| Formula | Space group | Case | Method | Remark | Heat of solution from its element [eV] |
|---|---|---|---|---|---|
| theta-CuAl2 | I4/mcm | dilute Sn solute | r²SCAN | it replaces Al; with a chemical potential of 0.0 eV for the replaced atom | 0.81 |